{"formula": "Zr2Ru3PtSi2Ge", "sg": "Amm2", "xc": "HSE06", "computed band-gap energy [eV]": 0.00}
{"formula": "InAl3PAs3", "sg": "P3m1", "xc": "AM05", "computed band-gap energy [eV]": 1.16}
{"formula": "RbHg2GaTe4", "sg": "I222", "case": "lattice parameters set to RbHg2InTe4 values", "xc": "PBEsol", "computed band-gap energy [eV]": 1.00}
{"formula": "purple plague (AuAl2)", "sg": "Fm-3m", "case": "under biaxial strain of +2% in the (111) plane, other dimensions fixed", "xc": "r2SCAN", "computed band-gap energy [eV]": 0.00, "experimental value": "unstrained AuAl2 (Fm-3m): band gap 0 eV (a metal, no gap)"}
{"formula": "LuAlSi2", "sg": "P-3m1", "xc": "HSE06", "computed band-gap energy [eV]": 0.00}
{"formula": "Ge2SeTe", "case": "atomically thin sheet, uniaxial Δa/a0 = +3% at fixed transverse dimensions, with a the shortest lattice vector", "xc": "HSE06", "computed band-gap energy [eV]": 1.04}
{"formula": "MgCdZnSe3", "sg": "P63mc", "xc": "evGW0@r2SCAN", "computed band-gap energy [eV]": 2.45}
{"formula": "BaSr2CaS4", "sg": "Cmmm", "case": "-3% (001) biaxial strain", "xc": "HSE06", "computed band-gap energy [eV]": 3.09}